Simulation summary

cubic Fe<sub>2</sub>AlSi (space group Fm-3m), (110) facet, 7.9 Å thick film
functional: GGA-PBE
remark: doubtful
work function φ: 4.8 eV

monoclinic AlGaInP<sub>3</sub> (space group Cm)
functional: SevenNet-0+D3(BJ) (machine-learned potential)
formation energy: -0.4 eV/atom

monoclinic ordered W<sub>0.25</sub>Mo<sub>0.75</sub>S<sub>2</sub> (space group Cm), sheet, layer count 2
functional: r2SCAN+rVV10
remark: doubtful
E<sub>vac</sub> − E<sub>CBM</sub>: 4.3 eV

monoclinic Ag<sub>2</sub>Li (space group P2/m)
functional: DFT-LDA
calculated VBM–CBM gap: 0.0 eV

cubic KCsS (space group F-43m), (110) facet, 10.9 Å thick film
functional: r2SCAN meta-GGA
calculated direct band gap: 2.311 eV

TlGaTe2 (space group I4/mcm)
functional: PET-OMAD-S (machine-learned potential)
formation energy: -0.3 eV/atom

trigonal ZnMgSSe (space group P3m1), (11-20) facet, 10.1 Å thick film
functional: GGA-PBE
avg. NN distance r<sub>NN</sub>: 2.382 Å
slab thickness between the outermost nuclei: 8.462 Å
smallest interatomic separation: 2.260 Å

rhombohedral CrF<sub>3</sub> (space group R-3c), Zn incorporated on the Cr sublattice (Zn<sub>Cr</sub>), 25% Zn doping
functional: WC
net spin magnetic moment per cell: 8 μB
largest local spin magnetic moment μ<sub>spin</sub>: 2.545 μB

orthorhombic ordered Ga<sub>0.5</sub>Al<sub>0.5</sub>N (space group Pmn2<sub>1</sub>), (100) facet, 9.4 Å thick film
functional: GGA-PBE
ionization potential: 5.9 eV

In4PAs3 (space group Amm2), neutral In vacancy (next to 4 As), 32-atom cell
functional: GGA-PBEsol
mean radial shift ⟨Δr⟩ of the defect's first neighbours (negative if inward): -0.411 Å
maximum atomic displacement in the host lattice: 0.423 Å

In2TeSe (space group P63mc)
functional: HSE06 hybrid DFT
calculated VBM–CBM gap: 0.9 eV

MnP-type NiSi (space group Pnma), (001) facet, 11.2 Å thick film
functional: r2SCAN meta-GGA
remark: doubtful: it includes the strain energy of another functional's geometry
surface energy per unit area: 2.1 J/m^2